tetragonal Be19CrO20 (P-4m2) was studied in PBEsol+U, on the structure from r²SCAN+U, where its ε_∞ equals 3.43.